Simulation summary

Calculations on a short-circuited TaN(111)/Hf₀.₅Zr₀.₅O₂(001)/TaN(111) capacitor with a polar Pca2_1 film and Ta-terminated electrodes (8 cation planes thick, ordered alloy, rock-salt TaN strained to fit the film, abrupt single-domain model, polarization counted from cubic fluorite, with 1/2 O added and 1/2 H added for each outermost cation at its top interface, polarized toward the top interface) with LDA on r²SCAN+rVV10 geometries (remark: not checked against measurements; an electrode reconstructed; an electrode reconstructed in the reference capacitor; includes any change in the interface's reconstruction) yield an energy of OH addition to the stoichiometric interface with respect to O₂ and H₂ at 0 K, uncorrected of -5.65 eV per OH added.